Calculated properties

Within HSE, BaCaMo2O8 (space group I-4) (remark: doubtful: it includes the strain energy of another functional's geometry) is found to have a mixing enthalpy with respect to I41/a CaMoO4 and I41/a BaMoO4 of 33.01 meV atom⁻¹.